Calculated properties

formula, case, method, remark, shortest bond from adsorbate Mo to surface Pd [Å]
MoO2Cl2 adsorbate on the clean (111) surface of palladium, "molecular adsorbate, areal density 0.95 nm⁻²", vdW-DF2, "at best metastable, as a reacted form is lower in r2SCAN+rVV10", 2.69